1. oxidative-addition intermediate in the homogeneous gas reaction between Ni(CO)$_{3}$ and PH$_{3}$ that produces NiH(PH$_{2}$)(CO)$_{3}$, singlet state, old and new bonds both present: ωB97X-D3(BJ) length of the P–H bond that is cleaved in the reaction 1.48 Å, phosphorus-hydrogen bond order from Mayer analysis for the bond that the reaction breaks 0.77, r_Ni–P (bond formed during the reaction) 2.50 Å, Mayer bond order (MBO) of the Ni–P bond created during the reaction 0.38, r_Ni–H (bond formed during the reaction) 1.75 Å, Mayer bond order (MBO) of the Ni–H bond created during the reaction 0.21
2. pre-reactive complex for the oxidative addition reaction PtCl2(CO) + PH3 → PtH(PH2)Cl2(CO) in the gas phase, spin singlet: ωB97X-D3(BJ) length of the P–H bond that is cleaved in the reaction 1.40 Å, phosphorus-hydrogen bond order from Mayer analysis for the bond that the reaction breaks 0.94, r_Pt–P (bond formed during the reaction) 2.24 Å, Mayer bond order (MBO) of the Pt–P bond created during the reaction 0.92, r_Pt–H (bond formed during the reaction) 3.10 Å, Mayer bond order (MBO) of the Pt–H bond created during the reaction 0.00